{"formula": "Pb₃O₄ (trilead tetraoxide)", "sg": "Pbam, orthorhombic", "measured": "Pb3O4 (P42/mbc): refractive index = 2.42 (at 589 nm); Pb3O4 (tetragonal, P42/mbc): size of the birefringence = 0.01 (at 589 nm)", "xc": "r2SCAN, of the electrons alone, at long wavelengths", "birefringence": 0.188, "refractive index": 2.431}
{"formula": "ZnAl2GeN4", "sg": "Pmn21", "xc": "r2SCANh, of the electrons alone, at long wavelengths", "birefringence": 0.029, "refractive index": 2.146}
{"formula": "Na₃Sr₂SbO₆", "sg": "Fddd, orthorhombic", "xc": "PBE0, of the electrons alone, at long wavelengths", "birefringence": 0.052, "refractive index": 1.731}
{"formula": "LiBiO₃ (lithium bismuthate)", "sg": "Pccn, orthorhombic", "xc": "r2SCANh, of the electrons alone, at long wavelengths", "birefringence": 0.079, "refractive index": 2.243}
{"formula": "Na₇BiO₆", "sg": "R3, rhombohedral", "xc": "r2SCANh, of the electrons alone, at long wavelengths", "birefringence": 0.007, "refractive index": 1.742}
{"formula": "Na₂Ti₆O₁₃ (disodium hexatitanate)", "sg": "C2/m, monoclinic", "xc": "r2SCANh, of the electrons alone, at long wavelengths", "birefringence": 0.241, "refractive index": 2.120}
{"formula": "gadolinium orthoaluminate perovskite", "sg": "Pnma, orthorhombic", "xc": "HSE06, on the structure from r2SCAN, of the electrons alone, at long wavelengths", "birefringence": 0.029, "refractive index": 1.982}
{"formula": "Ca₃MoO₆", "sg": "P2₁/c, monoclinic", "xc": "r2SCANh, of the electrons alone, at long wavelengths", "birefringence": 0.042, "refractive index": 2.039}
{"formula": "scheelite-type lithium gadolinium double molybdate", "sg": "I4̄, tetragonal", "measured": "LiGdMo2O8 (scheelite, I41/a): refractive index = 1.95 (single crystal, approximate, both polarisations)", "xc": "HSE06, on the structure from r2SCAN+U, of the electrons alone, at long wavelengths", "birefringence": 0.010, "refractive index": 1.977}
{"formula": "HfSiO₄ (hafnium(IV) silicate)", "sg": "I4₁/amd, tetragonal", "xc": "r2SCAN, of the electrons alone, at long wavelengths", "birefringence": 0.053, "refractive index": 1.924}
{"formula": "kuksite (Pb₃Zn₃(TeO₆)(PO₄)₂)", "measured": "Pb3Zn3(TeO6)(PO4)2 (kuksite, Cmmm): refractive index = 1.981 (at 589 nm, greatest principal value)", "xc": "r2SCANh, of the electrons alone, at long wavelengths", "birefringence": 0.019, "refractive index": 1.888}
{"formula": "Ca₃CdO₄", "sg": "Cmmm, orthorhombic", "xc": "r2SCANh, of the electrons alone, at long wavelengths", "birefringence": 0.013, "refractive index": 1.927}
{"formula": "Ca2Ni3O8", "sg": "C2/m", "xc": "r2SCAN, of the electrons alone, at long wavelengths", "birefringence": 0.725, "refractive index": 2.672}
{"formula": "CaAl2O4", "sg": "P21/m", "measured": "CaAl2O4 (P21/c): size of the birefringence = 0.02 (single crystal, at 589 nm), refractive index = 1.643 (at 589 nm)", "xc": "r2SCAN, of the electrons alone, at long wavelengths", "birefringence": 0.020, "refractive index": 1.756}
{"formula": "Ba₂Si₃O₈ (dibarium trisilicate)", "sg": "P2₁/c, monoclinic", "measured": "refractive index = 1.645 (at 589 nm, greatest principal value)", "xc": "r2SCAN0, of the electrons alone, at long wavelengths", "birefringence": 0.023, "refractive index": 1.593}
{"formula": "Na₂SrAl₄Si₄O₁₆", "sg": "Iba2, orthorhombic", "measured": "refractive index = 1.574 (stronalsite, at 589 nm, greatest principal value)", "xc": "r2SCAN, of the electrons alone, at long wavelengths", "birefringence": 0.008, "refractive index": 1.567}
{"formula": "spinel magnesium indate", "xc": "r2SCAN, of the electrons alone, at long wavelengths", "birefringence": 0.000, "refractive index": 1.915}
{"formula": "RbK₂TbV₂O₈", "sg": "P3̄m1, trigonal", "xc": "r2SCAN, of the electrons alone, at long wavelengths", "birefringence": 0.016, "refractive index": 1.782}
{"formula": "Zn2AuF5", "sg": "Cmcm", "xc": "r2SCAN0, of the electrons alone, at long wavelengths", "birefringence": 0.018, "refractive index": 1.599}
{"formula": "Ba₃SrMg₂Te₂O₁₂", "sg": "R3m, rhombohedral", "xc": "r2SCAN, of the electrons alone, at long wavelengths", "birefringence": 0.001, "refractive index": 1.916}
{"formula": "Li2CdTiO4", "sg": "P2/c", "xc": "r2SCANh, of the electrons alone, at long wavelengths", "birefringence": 0.063, "refractive index": 2.101}
{"formula": "K₂TlGdI₆", "sg": "R3, rhombohedral", "xc": "HSE06, on the structure from r2SCAN+rVV10, of the electrons alone, at long wavelengths", "birefringence": 0.023, "refractive index": 1.846}
{"formula": "LiMnTiO₄", "sg": "C2/c, monoclinic", "xc": "HSE06, on the structure from r2SCAN, of the electrons alone, at long wavelengths", "birefringence": 0.184, "refractive index": 2.095}
{"formula": "In₂TeO₆ (indium tellurate)", "sg": "P321, trigonal", "xc": "r2SCAN, of the electrons alone, at long wavelengths", "birefringence": 0.050, "refractive index": 2.003}
{"formula": "Pr₃O₄Br", "sg": "Cmcm, orthorhombic", "xc": "r2SCAN, of the electrons alone, at long wavelengths", "birefringence": 0.019, "refractive index": 1.971}
{"formula": "Ti₂GeO₆", "sg": "P4₂/mnm, tetragonal", "xc": "r2SCAN, of the electrons alone, at long wavelengths", "birefringence": 0.195, "refractive index": 2.442}
{"formula": "Mg₂SnGeP₄", "sg": "I4̄, tetragonal", "xc": "r2SCAN, of the electrons alone, at long wavelengths", "birefringence": 0.108, "refractive index": 2.876}
{"formula": "MgTe", "sg": "F-43m", "xc": "r2SCAN, of the electrons alone, at long wavelengths", "birefringence": 0.000, "refractive index": 2.227}
{"formula": "natisite-type lithium titanosilicate", "xc": "r2SCAN, of the electrons alone, at long wavelengths", "birefringence": 0.055, "refractive index": 1.827}
{"formula": "GdInO₃ (gadolinium indate)", "sg": "P6₃cm, hexagonal", "xc": "HSE06, on the structure from r2SCAN, of the electrons alone, at long wavelengths", "birefringence": 0.022, "refractive index": 1.974}
{"formula": "Cd(OH)₂ (cadmium dihydroxide)", "sg": "P3̄m1, trigonal", "measured": "refractive index = 1.7 (at 589 nm, along c)", "xc": "r2SCAN, of the electrons alone, at long wavelengths", "birefringence": 0.154, "refractive index": 1.799}
{"formula": "CaCoGe₂O₆", "sg": "C2/c, monoclinic", "xc": "HSE06, on the structure from r2SCAN+U, of the electrons alone, at long wavelengths", "birefringence": 0.040, "refractive index": 1.836}